Simulation summary

AlIn2YN4 (Cmmm) was studied in TASK, where its electron effective mass m* equals 0.16 mₑ.

Within PBEsol, CdZn3Hg2Se6 (P1) (remark: doubtful: the gap is so narrow that the bands may be inverted) is found to have an electron effective mass m* of 0.03 mₑ.

SnZnF6 (P312) was studied in r2SCAN+D3(BJ), where its electron effective mass m* equals 0.50 mₑ.

ScAgS2 (P3m1) was studied in SOGGA, where its electron effective mass m* equals 0.86 mₑ.

Within N12, IrCaRbH6 (F-43m) is found to have an electron effective mass m* of 0.71 mₑ.

Pb2MgGe2S5 (R3m) was studied in HSE06, where its electron effective mass m* equals 0.27 mₑ.

Al4Se3S (Cm) was studied in LDA (remark: doubtful), where its electron effective mass m* equals 0.40 mₑ.

Ge4F4I3Br (Cm) was studied in r2SCAN+rVV10, where its electron effective mass m* equals 0.52 mₑ.

Pt2P3N (P21) was studied in MS-PBEl, where its electron effective mass m* equals 0.43 mₑ.

Within r2SCAN+D3(BJ)-ATM, InGa2AlO6 (R-3) is found to have an electron effective mass m* of 0.29 mₑ.

Within rev-vdW-DF2, BaSe3 (P4/mbm) (remark: doubtful) is found to have an electron effective mass m* of 0.32 mₑ.

Hg4Pb2Se3S3 (P1) was studied in r²SCAN, where its electron effective mass m* equals 0.44 mₑ.

Within rMS-RPBEl, MoBaPO6 (P312) (remark: not the ground state) is found to have an electron effective mass m* of 1.15 mₑ.

Within HISS+SOC, HfAg2Rb2S4 (C222) is found to have an electron effective mass m* of 0.38 mₑ.

Al3YSc2N6 (P3m1) was studied in PBEsol (remark: doubtful: the gap is so narrow that the bands may be inverted), where its electron effective mass m* equals 0.34 mₑ.

In2BP3 (I-4m2) was studied in r²SCAN (remark: doubtful), where its electron effective mass m* equals 0.31 mₑ.